a-HfO₂ (6.7 OH/nm²), reaction acetone → C3H5O* + H* (as an enolate), 1.19 nm² supercell by rev-vdW-DF2//r2SCAN+rVV10 (remark: not checked against measurements; one patch of a glass that a learned potential made) → reaction energy before product desorption, relative to the separated reactants, with the surface annealed -0.37 eV
clean (110) facet of W, reaction [C6H6N]* + HfCp2Cl2 → Cl* + [C6H6N]Hf(C5H5)2Cl* (HfCp2Cl2 = dichlorobis(cyclopentadienyl)hafnium) at a full inhibitor layer of aniline (bound by aniline → C6H6N* + ½ H2; 2.7 per nm²), less one molecule per cell,, 1.48 nm² supercell by rev-vdW-DF2//r2SCAN+rVV10 (remark: not checked against measurements) → ΔE_r for forming the adsorbed products from the non-interacting reactants -0.87 eV
a-Al₂O₃ (7.2 OH/nm²), reaction O-H* + MoO2(acac)2 → O-MoO2(acac)* + Hacac (MoO2(acac)2 = bis(acetylacetonato)dioxomolybdenum) at a full inhibitor layer of bis(dimethylamino)dimethylsilane (bound by SiMe2(NMe2)2 + H* → SiC4H12N* + C2H7N; 1.8 per nm²), 1.11 nm² supercell by optB88-vdW//r2SCAN+rVV10 (remark: not checked against measurements; one patch of a glass that a learned potential made; the slab has a lower form) → ΔE_r for forming the adsorbed products from the non-interacting reactants -1.46 eV, reaction energy from the separated reactants to the separated products -0.66 eV
clean (111) face of CoSi₂ exposing a Si-Co-Si triple layer, reaction C4H9S* → C4H9* + S* at a full inhibitor layer of butanethiol (bound by BuSH → C4H9S* + H*; 3.6 per nm²), 1.10 nm² supercell by optB88-vdW//r2SCAN+rVV10 (remark: r2SCAN+rVV10 missed its lab check on layers' densities and losses; the products may lie far above their lowest places) → reaction energy before product desorption -0.81 eV
α-cristobalite SiO₂(101) slab terminated with chlorine at 4.9 atoms/nm², reaction Cl* + MoOCl4 → MoOCl5* (bound by one of its O in the place of that Cl), 1.63 nm² supercell by optB88-vdW//r2SCAN+rVV10 (remark: not checked against measurements) → ΔE_r for forming the adsorbed products from the non-interacting reactants -0.39 eV
Cl/Si₀.₅Ge₀.₅(100)-(2×1) (two Cl per dimer, one on each atom), reaction Cl* + PH2(tBu) → PH(tBu)* + HCl (PH2(tBu) = (tert-butyl)phosphine), 1.22 nm² supercell by r2SCAN+rVV10 (remark: not checked against measurements; one random arrangement of the alloy) → reaction energy from the separated reactants to the separated products 0.13 eV
H/Ge(100)-(2×1) at one H per dimer atom, reaction Ge-H* + SnCl4 → Ge-SnCl3* + HCl, 1.28 nm² supercell by optB88-vdW//r2SCAN+rVV10 (remark: not checked against measurements) → ΔE_r for forming the adsorbed products from the non-interacting reactants -0.98 eV, by-product desorption energy 0.24 eV
bare Ru(0001), reaction Ru(tmm)(CO)3 → Ru(tmm)(CO)2* + CO* (Ru(tmm)(CO)3 = tricarbonyl(trimethylenemethane)ruthenium) at a full inhibitor layer of diethyl sulfide (bound by Et2S → C2H5S* + C2H5*; 2.5 per nm²), 1.57 nm² cell by optB88-vdW//r2SCAN+rVV10 (remark: not checked against measurements; the inhibitors move aside, over an unknown barrier) → ΔE_r for forming the adsorbed products from the non-interacting reactants -1.52 eV
clean (110) facet of Mo, reaction C6H5S* + H2 → PhSH + H* at a full inhibitor layer of benzenethiol (bound by PhSH → C6H5S* + ½ H2; 2.0 per nm²), 1.54 nm² supercell by rev-vdW-DF2//r2SCAN+rVV10 (remark: r2SCAN+rVV10 missed its lab check on layers' densities and losses) → reaction energy from the separated reactants to the separated products 3.74 eV
amorphous Si3N4 with 4.3 NH2 and 4.3 NH per nm², reaction [C8H17O3P]H* + HfCl4 → [C8H17O3P]HfCl3* + HCl at a full inhibitor layer of octylphosphonic acid (bound by OctPO3H2 + NH2* → PC8H18O3* + NH3; 4.3 per nm²), 1.16 nm² cell by HSE06-D3(BJ)//r2SCAN+rVV10 (remark: not checked against measurements; a chelated product may be lower; its edge-sharing tetrahedra may be unusually reactive; one patch of a glass that a learned potential made; the slab has a lower form) → reaction energy from the separated reactants to the separated products 0.48 eV
OH/4H-SiC(0001) (one OH on every first-layer Si), reaction O-H* + Hf(NEtMe)4 → O-Hf(NEtMe)3* + HNEtMe (Hf(NEtMe)4 = tetrakis(ethylmethylamido)hafnium), 1.80 nm² supercell by ωB97M-V//r2SCAN+rVV10 (remark: not checked against measurements; on the hexagonally stacked one of this polytype's two terraces; the gaseous product is hardly bound there) → ΔE_r for forming the adsorbed products from the non-interacting reactants -1.59 eV
hydroxylated monoclinic ZrO2(-111), with 4.5 bridging OH per nm², carrying the product of O-H* + Ru(cymene)(chd) → O-Ru(cymene)(chd·H)*, reaction Ru(cymene)(chd·H)* + H2 → RuH(cymene)(chd·H)* + H* (with that H on an atom that held the fragment), 1.33 nm² supercell by optB88-vdW//r2SCAN+rVV10 (remark: not checked against measurements) → ΔE_r for forming the adsorbed products from the non-interacting reactants 0.06 eV